* methylated a-SiO$_{2}$ (SiOCH model) with 2.8 Si-CH$_{3}$ and 1.4 OH per nm², reaction O-[C3H9Si]* + Al(iBu)3 → O-Al(iBu)2* + [C3H9Si]iBu (Al(iBu)3 = triisobutylaluminium) at a full inhibitor layer of (dimethylamino)trimethylsilane (bound by SiMe3(NMe2) + H* → SiC3H9* + C2H7N; 0.7 per nm²), cell footprint 1.45 nm², gas pressure set to 10 Pa: transition-state theory on optB88-vdW//r²SCAN+rVV10 (remark: not checked against measurements; one patch of a glass that a learned potential made; the slab may have a lower form; with estimated vibrations) log10 of the net turnover frequency in s⁻¹ at 150 °C, neglecting competing reactions -13.8, log10 of the net turnover frequency in s⁻¹ at 250 °C, neglecting competing reactions -11.9, log10 of the net turnover frequency in s⁻¹ at 350 °C, neglecting competing reactions -10.6
* amorphous HfO$_{2}$ film surface with an areal OH density of 6.7/nm², reaction O-H* + HfCp(NMe2)3 → O-Hf(C5H5)(NMe2)2* + HNMe2 (HfCp(NMe2)3 = (cyclopentadienyl)tris(dimethylamido)hafnium) at a full inhibitor layer of benzotriazole (bound by benzotriazole + OH* → C6H4N3* + H2O; 4.2 per nm²), cell footprint 1.19 nm², gas pressure set to 10 Pa: transition-state theory on rev-vdW-DF2//r²SCAN+rVV10 (remark: not checked against measurements; a surface atom is drawn up, over an unknown barrier; from a constrained structure, not a true saddle; one patch of a glass that a learned potential made; the final products' energy is unknown; with estimated vibrations) log10 of the net turnover frequency in s⁻¹ at 150 °C, neglecting competing reactions -50.7, log10 of the net turnover frequency in s⁻¹ at 250 °C, neglecting competing reactions -42.4, log10 of the net turnover frequency in s⁻¹ at 350 °C, neglecting competing reactions -36.7
* clean (100)-oriented TiC surface, reaction Ru(tmm)(CO)3 → Ru(tmm)(CO)2* + CO* (Ru(tmm)(CO)3 = tricarbonyl(trimethylenemethane)ruthenium), cell footprint 1.21 nm², gas pressure set to 10 Pa: transition-state theory on rev-vdW-DF2//r²SCAN+rVV10 (remark: this method missed its lab check on sticking probabilities; a lower, reacted state exists; the product can fall back, so it assumes a further step that takes 1 s) log10 of the net turnover frequency in s⁻¹ at 150 °C, neglecting competing reactions -5.0, log10 of the net turnover frequency in s⁻¹ at 250 °C, neglecting competing reactions -6.8, log10 of the net turnover frequency in s⁻¹ at 350 °C, neglecting competing reactions -8.4, log10 of the net turnover frequency in s⁻¹ at 450 °C, neglecting competing reactions -9.5
* bare Ru(0001) slab, reaction C5H9O2* → C5H9O* + O* at a full inhibitor layer of pivalic acid (bound by tBuCOOH → C5H9O2* + ½ H2; 3.8 per nm²), A = 1.57 nm² per cell: transition-state theory on r²SCAN+rVV10 (remark: this method missed its lab check on layers' densities and losses; faster ways of decomposing weren't searched; the loss may only thin the layer; the product can fall back, so it assumes a further step that takes 1 s; the products may lie far above their lowest places; with estimated vibrations) log10 of the net turnover frequency in s⁻¹ at 150 °C, neglecting competing reactions -4.5, log10 of the net turnover frequency in s⁻¹ at 250 °C, neglecting competing reactions -3.6, log10 of the net turnover frequency in s⁻¹ at 350 °C, neglecting competing reactions -3.1, log10 of the net turnover frequency in s⁻¹ at 450 °C, neglecting competing reactions -2.7
* bare Cu(111) slab, reaction Ru(dmpd)2 → Ru(dmpd)* + dmpd* (Ru(dmpd)2 = bis(2,4-dimethylpentadienyl)ruthenium) at a full inhibitor layer of aniline (bound by aniline → C6H6N* + ½ H2; 5.4 per nm²), cell footprint 1.48 nm², gas pressure set to 10 Pa: transition-state theory on r²SCAN+rVV10 (remark: not checked against measurements; a surface atom is drawn up, over an unknown barrier; from a constrained structure, not a true saddle; the final products' energy is unknown; with estimated vibrations) log10 of the net turnover frequency in s⁻¹ at 150 °C, neglecting competing reactions -36.2, log10 of the net turnover frequency in s⁻¹ at 250 °C, neglecting competing reactions -29.4, log10 of the net turnover frequency in s⁻¹ at 350 °C, neglecting competing reactions -24.8
* amorphous Si3N4 with 4.3 NH2 and 4.3 NH per nm², reaction N-H* + Hf(NMe2)4 → N-Hf(NMe2)3* + HNMe2 (Hf(NMe2)4 = tetrakis(dimethylamido)hafnium) at a full inhibitor layer of benzoic acid (bound by PhCOOH + NH2* → C7H5O2* + NH3; 4.3 per nm²), 1.16 nm² cell, gas at 10 Pa: transition-state theory on rev-vdW-DF2//r²SCAN+rVV10 (remark: not checked against measurements; from a constrained structure, not a true saddle; its edge-sharing tetrahedra may be unusually reactive; one patch of a glass that a learned potential made; the final products' energy is unknown; the slab has a lower form; with estimated vibrations) log10 of the net turnover frequency in s⁻¹ at 150 °C, neglecting competing reactions -98.4, log10 of the net turnover frequency in s⁻¹ at 250 °C, neglecting competing reactions -80.9, log10 of the net turnover frequency in s⁻¹ at 350 °C, neglecting competing reactions -68.9
* amorphous WO$_{3}$ surface bearing 4.1 OH groups per square nanometer, a model of the native oxide on W metal, reaction Mo(NMe2)4 → Mo(NMe2)3* + NMe2* (Mo(NMe2)4 = tetrakis(dimethylamido)molybdenum), cell footprint 1.46 nm², gas pressure set to 10 Pa: transition-state theory on r²SCAN+rVV10 (remark: this method missed its lab check on sticking probabilities; from a constrained structure, not a true saddle; its electronic state is in doubt; one patch of a glass that a learned potential made; the product can fall back, so it assumes a further step that takes 1 s; with estimated vibrations) log10 of the net turnover frequency in s⁻¹ at 150 °C, neglecting competing reactions 3.5, log10 of the net turnover frequency in s⁻¹ at 250 °C, neglecting competing reactions 3.1, log10 of the net turnover frequency in s⁻¹ at 350 °C, neglecting competing reactions 0.8, log10 of the net turnover frequency in s⁻¹ at 450 °C, neglecting competing reactions -1.5
* NH-terminated TiN(111) (a full NH monolayer on the sites of the next N layer), reaction Ru(dmbd)(CO)3 → Ru(dmbd)(CO)2* + CO (Ru(dmbd)(CO)3 = tricarbonyl(2,3-dimethylbutadiene)ruthenium), cell footprint 0.93 nm², gas pressure set to 10 Pa: transition-state theory on r²SCAN+rVV10 (remark: this method missed its lab check on sticking probabilities; a product has no bond to the surface, and might desorb; the saddle may be that of another motion) log10 of the net turnover frequency in s⁻¹ at 150 °C, neglecting competing reactions -12.0, log10 of the net turnover frequency in s⁻¹ at 250 °C, neglecting competing reactions -9.7, log10 of the net turnover frequency in s⁻¹ at 350 °C, neglecting competing reactions -8.1, log10 of the net turnover frequency in s⁻¹ at 450 °C, neglecting competing reactions -6.9
* Cu2O(100) with 5.6 bridging OH per nm² (a model of copper's native oxide), reaction O-H* + Ru(EtCp)(dmpd) → O-Ru(dmpd)* + EtCpH (Ru(EtCp)(dmpd) = (2,4-dimethylpentadienyl)(ethylcyclopentadienyl)ruthenium), 1.43 nm² cell, gas at 10 Pa: transition-state theory on r²SCAN+rVV10 (remark: this method missed its lab check on sticking probabilities; a higher saddle may lie on the way; an upper limit; crowded by its periodic images) log10 of the net turnover frequency in s⁻¹ at 150 °C, neglecting competing reactions -8.7, log10 of the net turnover frequency in s⁻¹ at 250 °C, neglecting competing reactions -7.3, log10 of the net turnover frequency in s⁻¹ at 350 °C, neglecting competing reactions -6.4, log10 of the net turnover frequency in s⁻¹ at 450 °C, neglecting competing reactions -5.7
* hydroxylated monoclinic ZrO2(-111), with 4.5 bridging OH per nm², carrying the product of O-H* + Mo(MeCp)(CO)2(NO) → O-Mo(CO)2(NO)* + MeCpH, reaction Mo(CO)2(NO)* + H2 → Mo(CO)(NO)(H2)* + CO (with further changes of bonds, with the co-reactant's H-H bond parted), cell footprint 1.33 nm², gas pressure set to 10 Pa: transition-state theory on HSE06-D3(BJ)//r²SCAN+rVV10 (remark: not checked against measurements; other bonds change too; the reference surface relaxed to a lower form) log10 of the net turnover frequency in s⁻¹ at 150 °C, neglecting competing reactions -7.1, log10 of the net turnover frequency in s⁻¹ at 250 °C, neglecting competing reactions -5.1, log10 of the net turnover frequency in s⁻¹ at 350 °C, neglecting competing reactions -3.8, log10 of the net turnover frequency in s⁻¹ at 450 °C, neglecting competing reactions -2.9
* clean (110)-oriented NiAl surface, reaction [C4H9S]* + MoO2Cl2 → Cl* + [C4H9S]MoO2Cl at a full inhibitor layer of butanethiol (bound by BuSH → C4H9S* + ½ H2; 6.5 per nm²), cell footprint 0.92 nm², gas pressure set to 10 Pa: transition-state theory on r²SCAN+rVV10 (remark: not checked against measurements; a lower path may exist; an inhibitor lifts off the surface, over an unknown barrier; from a constrained structure, not a true saddle; includes a rearrangement of the surface; the top may be a constrained point on the way into the layer; with estimated vibrations) log10 of the net turnover frequency in s⁻¹ at 250 °C, neglecting competing reactions -9.7, log10 of the net turnover frequency in s⁻¹ at 400 °C, neglecting competing reactions -7.8, log10 of the net turnover frequency in s⁻¹ at 550 °C, neglecting competing reactions -6.5
* H-terminated 4H-SiC(0001) (one H per surface Si atom), reaction Si-H* + HfCp(NMe2)3 → Si-NMe2* + HfH(C5H5)(NMe2)2 (HfCp(NMe2)3 = (cyclopentadienyl)tris(dimethylamido)hafnium), cell footprint 0.98 nm², gas pressure set to 10 Pa: transition-state theory on r²SCAN+rVV10 (remark: this method missed its lab check on sticking probabilities; on the hexagonally stacked one of this polytype's two terraces; with estimated vibrations) log10 of the net turnover frequency in s⁻¹ at 150 °C, neglecting competing reactions -31.7, log10 of the net turnover frequency in s⁻¹ at 250 °C, neglecting competing reactions -26.5, log10 of the net turnover frequency in s⁻¹ at 350 °C, neglecting competing reactions -22.9, log10 of the net turnover frequency in s⁻¹ at 450 °C, neglecting competing reactions -20.3
* H/Si$_{0.5}$Ge$_{0.5}$(100)-(2×1) (two H per dimer, one on each atom), reaction Si-H* + MoF6 → Si-MoF5* + HF, cell footprint 1.22 nm², gas pressure set to 10 Pa: transition-state theory on rev-vdW-DF2//r²SCAN+rVV10 (remark: this method missed its lab check on sticking probabilities; a higher saddle may lie on the way; a structure isn't fully relaxed; an electron probably moves on adsorption; one random arrangement of the alloy; with estimated vibrations) log10 of the net turnover frequency in s⁻¹ at 150 °C, neglecting competing reactions -7.4, log10 of the net turnover frequency in s⁻¹ at 250 °C, neglecting competing reactions -5.7, log10 of the net turnover frequency in s⁻¹ at 350 °C, neglecting competing reactions -4.5, log10 of the net turnover frequency in s⁻¹ at 450 °C, neglecting competing reactions -3.7
* bare W(110) slab, reaction C4H9S* + H2O → BuSH + OH* at a full inhibitor layer of butanethiol (bound by BuSH → C4H9S* + ½ H2; 6.1 per nm²), cell footprint 1.48 nm², gas pressure set to 10 Pa: transition-state theory on optB88-vdW//r²SCAN+rVV10 (remark: r2SCAN+rVV10 missed its lab check on layers' densities and losses; includes a rearrangement of the surface; the loss may only thin the layer) log10 of the net turnover frequency in s⁻¹ at 150 °C, neglecting competing reactions -10.2, log10 of the net turnover frequency in s⁻¹ at 250 °C, neglecting competing reactions -7.0, log10 of the net turnover frequency in s⁻¹ at 350 °C, neglecting competing reactions -4.9, log10 of the net turnover frequency in s⁻¹ at 450 °C, neglecting competing reactions -3.3
* bare TaN(100) (cubic, distorted), reaction [C4H9O3P]H* + HfCl4 → [C4H9O3P]HfCl3* + HCl at a full inhibitor layer of butylphosphonic acid (bound by BuPO3H2 → PC4H10O3* + ½ H2; 5.2 per nm²), less one molecule per cell,, cell footprint 1.54 nm², gas pressure set to 10 Pa: transition-state theory on r²SCAN+rVV10 (remark: not checked against measurements; from a constrained structure, not a true saddle; its electronic state is in doubt; the ideal slab's distortion is peculiar to this cell; the reference layer relaxed to a lower form; with estimated vibrations) log10 of the net turnover frequency in s⁻¹ at 150 °C, neglecting competing reactions -18.4, log10 of the net turnover frequency in s⁻¹ at 250 °C, neglecting competing reactions -15.1, log10 of the net turnover frequency in s⁻¹ at 350 °C, neglecting competing reactions -12.8
* a-MoO$_{3}$ surface (4.1 OH nm⁻²) representing the native oxide of molybdenum, reaction [C4H9O3P]H* + Ru(EtCp)2 → [C4H9O3P]Ru(EtCp)* + EtCpH (Ru(EtCp)2 = bis(ethylcyclopentadienyl)ruthenium) at a full inhibitor layer of butylphosphonic acid (bound by BuPO3H2 + OH* → PC4H10O3* + H2O; 3.4 per nm²), cell footprint 1.46 nm², gas pressure set to 10 Pa: transition-state theory on r²SCAN+rVV10 (remark: not checked against measurements; a structure isn't fully relaxed; its electronic state is in doubt; may be too low, as electrons probably enter the slab's coarsely sampled conduction band; one patch of a glass that a learned potential made; the product can fall back, so it assumes a further step that takes 1 s; with estimated vibrations) log10 of the net turnover frequency in s⁻¹ at 150 °C, neglecting competing reactions -22.9, log10 of the net turnover frequency in s⁻¹ at 250 °C, neglecting competing reactions -18.3, log10 of the net turnover frequency in s⁻¹ at 350 °C, neglecting competing reactions -15.3